DFT results

Ta2RhSi2 (P4/mbm) / DFT-r2SCAN / density of states within about 0.2 eV of the Fermi level: 0.553 states/eV per atom